Experiment gives unstrained MnCo2Ge (Fm-3m) a saturation moment per atom of 1.28 μB. DFT-LDA gives MnCo2Ge [Fm-3m] (+3% biaxial strain in the (001) plane, other dimensions held) a magnetic moment per atom of 1.25 μB/atom.